Computed values

Within rev-vdW-DF2, Al(CH3)F(ads) on Rh(100) is found to have a closest Al(ads)–Rh(surf) contact of 2.47 Å, a closest C(ads)–Rh(surf) contact of 2.30 Å, an intramolecular Al–C bond length of the adsorbed species of 2.25 Å, a r_max(C–H), adsorbate-internal bonds of 1.13 Å and an intramolecular Al–F bond length of the adsorbed species of 1.67 Å. Within rev-vdW-DF2, AlCl3 on the Al/Rh-terminated RhAl(110) surface at an initial Rh adatom coverage of 15.8 nm⁻² (1.01 nm² of surface per periodic cell) (remark: an adsorbed state may be short-lived) is found to have a closest Al(ads)–Rh(surf) contact of 2.45 Å, a closest Cl(ads)–Rh(surf) contact of 2.46 Å and a r_max(Al–Cl), adsorbate-internal bonds of 2.23 Å.